- the gas-phase dissociative electron attachment e⁻ + SnMeF3 → SnMeF2 + F⁻: CCSD(T)//ωB97X-D3(BJ) (remark: not checked against measurements) thermochemical threshold at 0 K 1.64 eV
- tetragonal polymorph of ZrO2 (P42/nmc) with 12.5% of its cation sites taken by Lu and 12.5% by Nb, fully relaxed, single Zr24Lu4Nb4O64 SQS: LDA (remark: not checked against measurements) average ion-clamped dielectric constant ε∞ 5.60
- the aqueous cleavage of the Ge-O bond of Ge(OH)2F-OGe(OH)3 (a cluster model of GeO2) by H2O2 (keeping its O-O bond), 3 further explicit waters, etchant at 1 mol/L, associative path: ωB97M-V/SMD//B3LYP-D4 (remark: this method missed its lab check) Gibbs free energy barrier at 25 °C (largest rise from the reactants or any preceding minimum) 37.1 kJ mol⁻¹, base-10 logarithm of the per-bond Eyring rate in s⁻¹ at 25 °C and an etchant concentration of 1 mol L⁻¹ 6.3, log10 of the dilute-limit bimolecular TST rate constant per bond in M⁻¹ s⁻¹ at 25 °C 6.3
- SiO2 on Si(001) (model 3), O atom (bonded to 2 Si at 1.62 to 1.64 Å with an angle of 131°; 3.9 Å from the defect's centre; 1.7 Å into the Si from the interface) at a regular Si-Si bond with added H (charge 0; spin moment 1 μB; 0.5 Å into the Si from the interface) in a stack: PBEsol ΔSCF on HSE06 geometries (remark: atoms' shifts narrowly missed their lab check; one small model of the interface; the passivant doesn't stay bonded at the defect; the named bond stays whole, and another breaks) contribution of initial-state effects to the oxygen 1s XPS shift compared with the same atom without the defect 0.03 eV, final-state component of the O 1s CLS vs. the same atom in the defect-free cell -0.01 eV
- clean Mo(110), reaction MoCp2H2 → C10H11Mo* + H* (by C-H scission; MoCp2H2 = bis(cyclopentadienyl)dihydridomolybdenum) at a full inhibitor layer of bis(dimethylamino)dimethylsilane (bound by SiMe2(NMe2)2 → SiC6H17N2* + ½ H2; 2.0 per nm²), A = 1.54 nm², P = 10 Pa: transition-state theory on optB88-vdW//r²SCAN+rVV10 (remark: not checked against measurements; from a constrained structure, not a true saddle; the inhibitors move aside, over an unknown barrier; the top may be a constrained point on the way into the layer; with estimated vibrations) log10 of the net rate per site in s⁻¹ at 150 °C, for this reaction in the absence of competing ones -9.8, log10 of the net rate per site in s⁻¹ at 250 °C, for this reaction in the absence of competing ones -8.1, log10 of the net rate per site in s⁻¹ at 350 °C, for this reaction in the absence of competing ones -6.9
- electron-impact cracking of ReO3(NH2) gas to ReO2(NH2)⁺ + O + 2e⁻: PBE0-D3(BJ)//ωB97X-D3(BJ) (remark: not checked against measurements) thermochemical threshold at 0 K 14.72 eV
- free-standing (010) slab of monoclinic (P21/c) ZrO2 with 6 cation layers, -1.5% in-plane biaxial strain, unpassivated: r²SCAN+rVV10 (remark: this method missed its lab check) cation layer 1–2 spacing change vs. bulk (layer 1 at surface, avg. of both sides) -7.6 %, cation layer 2–3 spacing change vs. bulk (layer 1 at surface, avg. of both sides) 2.0 %, cation layer 3–4 spacing change vs. bulk (layer 1 at surface, avg. of both sides) -0.6 %
- N occupying the oxygen site in amorphous 1:1:2 In-Ga-Zn oxide, oxygen site, nearest neighbors in the defect-free cell: Ga 1.90 Å, Zn 2.08 Å, In 2.09 Å, Zn 2.25 Å: HISS (remark: a learned potential made the glass; not checked against measurements, and a related check on crystals missed; one site in one model) energy of reaction of ½N2 with the oxygen vacancy of charge 0 to give a filled site of charge -1 (Fermi level at the bottom of the conduction band, negative if energetically favourable) -0.58 eV, energy of reaction of ½N2 with the oxygen vacancy of charge +2 to give a filled site of charge -1 (Fermi level at the bottom of the conduction band, negative if energetically favourable) -1.40 eV
- interstitial H in amorphous In-Zn oxide (In:Zn = 5:1), 174-atom sample no. 5: HSE06 + transition-state theory with r²SCAN prefactors (remark: a learned potential made the glass; the activation energy is too high, to judge by measurements) diffusion activation energy of the defect (charge state +1, 100–400 °C) 1.35 eV, Arrhenius pre-exponential of the diffusivity as log10(D0 in cm²/s), q = +1, T = 100–400 °C -0.4
- 2H-aluminum nitride, Al vacancy (VAl), lowest-energy structure taken separately for each charge: r2SCAN (remark: not checked against measurements) ε(2-/3-) − Ev 2.38 eV, pressure coefficient of the energy separation from the VBM up to the (-2/-3) level 9 meV/GPa, pressure coefficient of EC − ε(-2/-3) 33 meV/GPa
- fully oxygen-covered TiN(111), with the O adatoms extending the N sublattice and a third of them carrying H, N atom (in C6H20N3Sn, which has no bond to the surface; bonded to H, 2 C and Sn; donating an H bond to O; one of 2 alike) of reacted Sn(NMe2)4 (split into C6H20N3Sn (with H2 from the slab, with no bond to the surface) and C2H7N (with H from the slab, with no bond to the surface)), adsorbed at a surface density of 1.08 × 10¹⁴ per cm²: r²SCAN ΔSCF on r²SCAN+rVV10 geometries (remark: not checked against measurements; an idealized termination; other products may be lower; the hole is probably overscreened in this small cell) ΔBE(N 1s) relative to N bound to 2 C and Sn in TDMASn vapor after adding the pre-adsorption work function φ 0.49 eV, final-state (screening) part of the N 1s shift (relative to N bonded to 2 C and Sn in gaseous Sn(NMe2)4, after adding the adsorbate-free surface's work function) -0.80 eV
- isolated Cu atom dissolved interstitially in a-C:H (H atomic fraction 36%), charge state +1, averaged over the lowest-energy site in each cell: r2SCAN (remark: the glass is a bond-switching model) atoms-in-molecules (AIM) charge on Cu 0.61 e, total spin moment of the cell 0 Bohr magnetons
- low-density a-InGaZnO4 (ρ = 5.24 g/cm³), Zn atom (bonded to 4 O; 2.90 Å from the defect) at an O vacancy holding one H (charge +1; as H on metal; the missing O was bonded to 2 In and 1 Zn; nearest metals In at 2.0 Å, In at 2.1 Å, Zn at 2.2 Å, Zn at 3.1 Å and Ga at 3.2 Å): HSE06 on r²SCAN geometries (remark: such values missed their lab check; a learned potential made the glass) electric quadrupole interaction constant C_Q(⁶⁷Zn) 26.4 MHz
- a single Cu adatom at an A step (with a square microfacet), with Al in every second site of its edge, of Cu(111): transition-state theory on RPBE with r²SCAN+rVV10's prefactor (remark: the same calculation in r2SCAN+rVV10 missed its lab check on barriers; the added element's arrangement is assumed; the prefactor is assumed, and may be tenfold off) kex,down per path (T = 25 °C) 1.6e+08 s⁻¹, kex,down per path (T = 100 °C) 1.1e+09 s⁻¹, kex,down per path (T = 250 °C) 9.3e+09 s⁻¹, kex,down per path (T = 400 °C) 3.1e+10 s⁻¹
- Si(100)-(2×1):H with one H on each dimer atom, etch step (*Si)2(*SiH)SiH + HCl(g) → (*Si)2SiHCl + *SiH2 (HCl breaking the Si-Si dimer bond), A = 1.18 nm² per surface cell: rev-vdW-DF2//r²SCAN+rVV10 (remark: not checked against measurements) initial-state adsorption energy E_ads (negative values indicate binding) -0.12 eV, energy of reaction, separated reactants to product -0.89 eV
- hydroxylated monoclinic HfO2(-111), with 2.3 terminal OH and 2.3 bridging OH per nm², Si atom (in ClSi; bonded to Cl, and to 2 O of the surface) of reacted SiCl2 (split into ClSi (on Hf and O) and Cl (on Hf)), coverage 0.76 per nm²: r²SCAN+rVV10 (remark: other products may be lower) r(Si-Cl) 2.18 Å, min. Si-O bond length (to surface) 1.72 Å, largest Si(adsorbate)–O(surface) bond distance 1.76 Å, height z (z = 0 at the top heavy atom of the adsorbate-free surface) 0.4 Å
- free-standing 1T-ZrS2 monolayer with Br at the S site: rev-vdW-DF2 (remark: a shallow level, mostly set by the cell's size; depends on the cell's size; such values missed their lab check) ε(+/0) − Ev 0.94 eV, Ec − ε(+/0) 0.20 eV, ε(+1/0) vs. vacuum -5.66 eV
- SiHCl2(ads) → SiHCl(ads) + Cl(ads) on TiSi(210) (Si termination, b < c < a setting): r²SCAN+rVV10//rev-vdW-DF2 (remark: not checked against measurements) ΔEr (each adsorbed species calculated separately) -0.05 eV
- gas-phase reaction SiI3N(C(CH3)(NCH(CH3)2))(CH(CH3)2) → CH3CH(CH3)NC(CH3)NC(CH3)CH3 + SiHI3: rev-vdW-DF2//PBE0-D3(BJ) (remark: not checked against measurements) 298 K enthalpy of reaction 152.8 kJ mol⁻¹
- clean Ru(0001), loss peak (mostly the umbrella of CH3 bonded to N) in the infrared difference spectrum (after less before, reacting groups only, field normal to the surface, 20 cm-1 line width) of the step NMe2* + H* → HNMe2 (earlier: HNMe2 dissociates at a bond to H), A_cell = 1.0 nm²: r²SCAN+rVV10 (remark: such values missed their lab check in r2SCAN+rVV10; the product may have lower forms) harmonic frequency 1449 cm^-1
- TiSi2 [Fddd], Pd migration by the vacancy mechanism, on Si's site, paired with a vacancy of Si, axes a < b < c: RPBE on r²SCAN geometries (remark: the same calculation in r2SCAN missed its lab check; an upper bound) extrinsic diffusion activation energy (fixed vacancy concentration) 0.36 eV
- gas-phase reaction ZnCl(O2CH) → ZnCl + O2CH: ωB97M(2)//PBE0-D3(BJ) (remark: not checked against measurements) BDE_298 433.9 kJ mol⁻¹
- hydroxylated MgO(111) surface (13.1 bridging OH per nm²) after adsorption of 1.1 HF per nm², A = 0.92 nm² per surface cell: r²SCAN+rVV10 (remark: a rebuilt layer, which a real surface needn't reach) mean net atomic charge (Bader) of added H with 1 O neighbors 0.56 e, mean H-O bond length for added H bonded to 1 O 0.959 Å
- H out-diffusion at the Ir(111) surface, H areal density 1.7 nm⁻², from the energetically preferred site 2.15–4.3 Å below the surface to that in the top 2.15 Å: rev-vdW-DF2 overall activation barrier Ea (not ZPE-corrected) 0.46 eV, zero-point energy correction to the barrier 0.09 eV, preexponential factor A at 300 °C 6.3e+12 s⁻¹